Simulation summary

wurtzite ZnO in P63mc, vacancy of O, charge +2
functional: r²SCAN
remark: such values missed their lab check, which had only other elements
initial-state Zn 2p binding-energy shift from the perfect crystal (mean over 3 atoms 2.4 Å from the defect's centre): 1.92 eV
initial-state Zn 2p binding-energy shift from the perfect crystal (one atom 2.5 Å from the defect's centre): 1.69 eV
initial-state Zn 2p binding-energy shift from the perfect crystal (one atom 3.2 Å from the defect's centre): 0.80 eV